According to r2SCAN, Ba2FeF6 (I4/mmm, tetragonal) has a ΔHf of -3.58 eV atom⁻¹.
At the r2SCAN level, CsPtSn (F-43m, cubic) shows a ΔHf of -0.27 eV atom⁻¹.
At the HSE06 level, K3P7 (R3c, rhombohedral) shows a ΔHf of -0.45 eV atom⁻¹.
According to HSE06, cesium hexafluorohafnate (Cs2HfF6) (Fm-3m, cubic) has a ΔHf of -3.56 eV atom⁻¹.
According to r2SCAN, Nb3SiC (Cmcm) has a ΔHf of -0.71 eV atom⁻¹.
According to PBE, Li15Ga4 (P-1, triclinic) has a ΔHf of -0.20 eV atom⁻¹.
At the PBE level, K2CaHfTe4 (P2/m, monoclinic) shows a ΔHf of -1.14 eV atom⁻¹.
At the PBE level, NiSi3P4 (P-43m, cubic) shows a ΔHf of -0.25 eV atom⁻¹.
According to r2SCAN, CoMnRhS4 (Imma, orthorhombic) has a ΔHf of -0.72 eV atom⁻¹.
At the r2SCAN level, La2MnFeSi2 (P-4m2, tetragonal) shows a ΔHf of -0.51 eV atom⁻¹.
According to r2SCAN+U, Mn2SbO6 (P42/mnm, tetragonal) has a ΔHf of -1.82 eV atom⁻¹.
According to r2SCAN, Zr5SnSb3 (P63/mcm, hexagonal) has a ΔHf of -0.76 eV atom⁻¹.
At the r2SCAN+rVV10 level, RaCa2Bi2 (Cmc21, orthorhombic) shows a ΔHf of -1.05 eV atom⁻¹.
According to r2SCAN, ordered Rb0.5Li0.5F (C2/c, monoclinic) has a ΔHf of -3.02 eV atom⁻¹.
At the r2SCAN level, La2PdPtGe6 (P4mm, tetragonal) shows a ΔHf of -0.75 eV atom⁻¹.
At the r2SCAN level, YNiGe2 (Cmcm, orthorhombic) shows a ΔHf of -0.74 eV atom⁻¹.
According to r2SCAN+rVV10, Na5Ag2Cl7 (I4/mmm, tetragonal) has a ΔHf of -1.72 eV atom⁻¹.
At the r2SCAN+U level, Sr2CrZrO6 (Fm-3m, cubic) shows a ΔHf of -3.14 eV atom⁻¹.
At the PBE level, EuRu4B4 (P42/nmc, tetragonal) shows a ΔHf of -0.33 eV atom⁻¹.
At the PBE level, Cs2HgCrS4 (I-4) shows a ΔHf of -0.74 eV atom⁻¹.
At the r2SCAN level, CsK2RuO4 (P-1) shows a ΔHf of -1.47 eV atom⁻¹.
At the r2SCAN level, LaB2N3 (Cm, monoclinic) shows a ΔHf of -1.49 eV atom⁻¹.
At the r2SCAN level, Hf2TcRu (Fm-3m, cubic) shows a ΔHf of -0.72 eV atom⁻¹.
According to r2SCAN, BaRh3Pb2 (Pmmn, orthorhombic) has a ΔHf of -0.32 eV atom⁻¹.